First-principles data

rutile ZnF2 (P42/mnm, no. 136) by optB88-vdW//rev-vdW-DF2 (remark: not checked against measurements) → ΔG_f(200 °C) from Zn(s) and F2(g, 1 bar), harmonic approximation -2.195 eV per atom, ΔG_f(300 °C) from Zn(s) and F2(g, 1 bar), harmonic approximation -2.140 eV per atom, ΔG_f(400 °C) from Zn(s) and F2(g, 1 bar), harmonic approximation -2.086 eV per atom
reaction Ru(C2H5)Cp(CO)2* + O* → Ru(cyclo[CCHCHCHCH])(C2H5)(CO)2* + OH* on Ru(0001) precovered with 5.0 O per nm², 1.59 nm² of surface per periodic cell by r2SCAN+rVV10//rev-vdW-DF2 (remark: the same calculation in rev-vdW-DF2 missed its lab check on clean surfaces' barriers) → activation energy relative to the separately adsorbed reactants 0.96 eV
Al substituting for Si in a stack of amorphous SiO2 sandwiched between TaN(001) electrodes, with 4.0 nm⁻² of excess O, 2.4 Å from the outermost electrode plane at interface 1, site bonded to 4 O, 8.0×10¹³ cm⁻² by LAK (remark: one site in one model; the defect moves or rebonds away from this site; includes another atom's leaving its site; only its sign was checked against measurements) → ΔSBH for electrons (positive = increase in effective work function) 0.39 eV
rhombohedral La2Ir7 (R-3m, no. 166), r²SCAN geometry by hybrid DFT (HSE06) → (ρ₀λ)_a, constant mean free path 14.0 ×10⁻¹⁶ Ω m², resistivity–mean free path product for transport along c, constant-λ approximation 26.3 ×10⁻¹⁶ Ω m², ratio λ/⟨σ⟩ of mean free path to direction-averaged conductivity (constant λ) 16.6 ×10⁻¹⁶ Ω m²
reaction Al(CH3)2Cl(g) + Si2H6(g) → Al(SiH3)(CH3)Cl(g) + SiH3CH3(g) by PW6B95-D3(BJ)//ωB97X-D3(BJ) (remark: not checked against measurements) → activation enthalpy at 298 K relative to the separated reactants on the singlet surface 122.0 kJ/mol
layered hexagonal phase of GaN with a boron cation fraction of 25%, constrained to stay flat, zero stress, one Ga36B12N48 special quasirandom structure (SQS) by HSE06 on r2SCAN+rVV10 geometries (remark: not checked against measurements) → VBO vs. wurtzite phase, anion-site alignment -0.02 eV, LUMO level relative to the wurtzite phase's LUMO, aligned at the anions -0.48 eV
orthorhombic MgPd2 (Pnma, no. 62), crystal structure from r2SCAN, cell edges b, a, c in order of increasing length by DFT (r2SCAN) → ⟨v_F⟩ 8.08 ×10⁵ m/s
MgO, nitrogen interstitial defect, defect charge of -1 by hybrid DFT (HSE06) → smallest eigenvalue of the on-site force-constant matrix of N 14.2 eV/Å², N self-force constant in the principal direction of intermediate stiffness 22.2 eV/Å², maximum principal value of the onsite force-constant tensor Φ_ii of the nitrogen atom 39.8 eV/Å²
hcp Sr (P63/mmc), r2SCAN structure by PBEsol + Boltzmann transport with a constant relaxation time (remark: the same calculation in r2SCAN missed its lab check on Hall coefficients for a constant mean free path) → ordinary Hall coefficient R_0 at 295 K in a weak field parallel to a (negative for electron-like carriers) 6.81 ×10⁻¹⁰ m³/C, ordinary part of the weak-field Hall coefficient at 295 K for H//c (R_H < 0 if electron-like) 35.3 ×10⁻¹⁰ m³/C, direction-averaged ordinary low-field Hall coefficient R_H at 295 K (negative for electrons) 16.3 ×10⁻¹⁰ m³/C
gas-phase reaction IrCp(CO)(OH2) → IrCp(CO) + H2O by r2SCAN-D4//PBE0-D3(BJ) (remark: not checked against measurements; a ground state's spin is unsure) → bond dissociation energy at 298 K (as an enthalpy) 71.6 kJ/mol
an isolated pair of neutral Mo and Cd atoms, lowest electronic state found, head-on collision, by centre-of-mass energy by scalar-relativistic PBE0 (remark: not checked against measurements) → classical turning point at 1000 eV 0.696 Å, classical turning point at 3000 eV 0.4946 Å
C at the asymmetric 82° grain boundary (-1 3 -2)/(-1 0 1) in C54 TiSi2, lowest arrangement found, 4.97 solute atoms per nm², with a the shortest axis and c the longest by DFT-PBEsol (remark: not checked against measurements) → average segregation energy per impurity atom with respect to its preferred site in bulk TiSi2 (negative = favourable) -1.31 eV
gas-phase dissociative ionization e⁻ + Mg(thd)2 → Mg(thd) + thd⁺ (rearranged) + 2 e⁻, thd: 2,2,6,6-tetramethyl-3,5-heptanedionato by PBE0-D3(BJ)//ωB97X-D3(BJ) (remark: not checked against measurements) → thermodynamic threshold energy at 0 K 11.47 eV
a-SiO2 with F coverage of 4.1 nm⁻², Al atom (in C2H6Al; bonded to 2 C, and to O and F of the surface) of reacted AlMe3 (split into C2H6Al (on F and O) and CH3 (on Si)), coverage 0.69 × 10¹⁴ cm⁻² by HSE06 ΔSCF on r2SCAN+rVV10 geometries (remark: its lab check passed, but had no case like this; one small patch, and a learned potential made the glass; the surface is metastable, as it has a lower form; its calibration, in a metal, may not carry over; other products may be lower) → Al 2p3/2 binding energy (referenced to the vacuum level of the adsorbate-free surface, calibrated to one measured line) 79.85 eV
anatase TiO2 (I41/amd, no. 141), platinum incorporated on the titanium sublattice by hybrid DFT (HSE06) (remark: the carriers may be the host's own; a charge may not be stable; a further charge may be stable) → most positive thermodynamically stable charge state 4 e
gas-phase dissociative electron attachment e⁻ + MoPhCl5 → MoCl5 + Ph⁻ by r2SCAN-D4//ωB97X-D3(BJ) (remark: not checked against measurements) → thermodynamic threshold energy at 0 K -0.04 eV
the gas-phase dissociative electron attachment e⁻ + SiEt(OMe)3 → Si(OMe)3 + C2H5⁻ by PBE0-D3(BJ)//ωB97X-D3(BJ) (remark: not checked against measurements) → thermodynamic threshold energy at 0 K 4.17 eV
thermal ALD of molybdenum films on Mo(110) from Mo(PF3)6, with CH3CH2OH as the second reactant, doses: 10 Pa for 2 s then 100 Pa for 10 s, with 5 s purges by a mean-field microkinetic model on optB88-vdW//rev-vdW-DF2 (worse than guessing on published processes) (remark: this model missed its lab check; no growth of Mo, with solid C favoured; that may be false, as this functional puts deposition too far uphill) → net growth per cycle of molybdenum at a deposition temperature of 200 °C 0.00 atoms/nm², net growth per cycle of molybdenum at a deposition temperature of 300 °C 0.00 atoms/nm², net growth per cycle of molybdenum at a deposition temperature of 400 °C 0.00 atoms/nm²
the gas-phase dissociative ionization e⁻ + CF3CF=CHF → CF3CFCF + H⁺ + 2 e⁻, parent molecule: (Z)-1,2,3,3,3-pentafluoropropene by ωB97M-V//ωB97X-D3(BJ) → thermodynamic threshold energy at 0 K 18.44 eV
organosilicate glass (SiCOH) with CH3/Si = 2/3 (Si27C18O45H54 model), one CH4 molecule, most favorable site in one cell, center to nearest glass atom 1.04 Å before insertion, shortest contact after insertion 2.46 Å for H–H, no thermal motion by r2SCAN+rVV10 (remark: the glass is a bond-switching model) → ω_harm of the guest (highest mode, fixed host) 3140 cm⁻¹, 2nd largest harmonic wavenumber of the guest species with the host immobilized 3130 cm⁻¹, guest harm. vib. freq. (3rd highest, glass fixed) 3120 cm⁻¹, harmonic vibrational frequency of the guest's 4th highest mode with the glass atoms frozen 3010 cm⁻¹, harmonic vibrational frequency of the guest's 5th highest mode with the glass atoms frozen 1550 cm⁻¹, harmonic vibrational frequency of the guest's 6th highest mode with the glass atoms frozen 1550 cm⁻¹
the aqueous cleavage of the Ge-Si bond of Ge(SiH3)3-SiH3 (a cluster model of SiGe) by water, 3 further explicit waters, in pure water, direct path with no adduct by PBE0-D3(BJ)/SMD//B3LYP-D4 (remark: this method missed its lab check; ωB97M-V's barriers for Ge and SiGe are far above those from measured etch rates) → Gibbs free energy barrier at 25 °C (largest rise from the reactants or any preceding minimum) 214.1 kJ/mol, log10 of the Eyring rate constant per bond (s⁻¹) in pure water at 25 °C -24.7
free pair of neutral hydrogen and gold atoms, lowest-lying state found, unrestricted orbitals by scalar-relativistic r2SCAN → N_α − N_β at R = 0.07 Å 0.00, N_α − N_β at R = 0.1 Å 0.00, N_α − N_β at R = 0.125 Å 0.00, N_α − N_β at R = 0.15 Å 0.00, N_α − N_β at R = 0.2 Å 0.00, N_α − N_β at R = 0.25 Å 0.00
amorphous In2O3, In atom (neighbours O at 2.12, 2.15, 2.18, 2.21 and 2.26 Å; H at 1.91 Å; nearest metal In at 3.23 Å; 1.91 Å from the defect) at an O vacancy holding one H (charge +1; as H on metal; the missing O was bonded to 4 In; nearest metals In at 1.9 Å, In at 2.2 Å, In at 2.3 Å, In at 2.5 Å and In at 3.7 Å) by LAK ΔSCF on r2SCAN geometries (remark: not checked against measurements; a learned potential made the glass; without the cell's charged background, about 0.2 eV higher per unit of positive charge) → E_B(In 3d) − ⟨E_B(In 3d, defect-free film)⟩ 0.04 eV
bare Ge(100), with buckled dimers (p(2×2)), Cl atom (bonded to Mo, and to Ge of the surface) of intact adsorbed MoO2Cl2, coverage 0.78 per nm² by HSE06 ΔSCF on r2SCAN+rVV10 geometries (remark: not checked against measurements) → Cl 2p3/2 binding energy minus that of Cl bonded to Mo in gaseous MoO2Cl2 -2.76 eV